Simulation summary

When the (10-10) surface of wurtzite ZnO with 0.7 HF per nm² adsorbed on the bare surface (surface area of 1.34 nm² per cell) is calculated with r2SCAN+rVV10 (remark: from a provisional projection), the initial-state average ICOHP of the back bonds to Zn left unbroken, for surface O that gains 1 added H neighbors is -2.56 eV and the mean ICOHP per intact O–Zn back bond in the modified surface, surface O carrying 1 added H is -1.61 eV.